Calculated properties

[DFT-HSE06] Pd8In, film, in (110) orientation,, approximately 12 Å thick, {100} in cubic notation: workfunction = 4.97 eV
[rVV10] HfPtS3Se in Pm: compression modulus = 41 GPa
[DFT-HSE06] CaTi2O4 in #63, Ba substituting for Ti, 1/12 substitution: density of states within about 0.4 eV of the Fermi energy = 0.043 states/eV per atom
[DFT-HSE06] W3GeSi5 in #42: density of states within about 0.4 eV of the Fermi energy = 0.074 states/eV per atom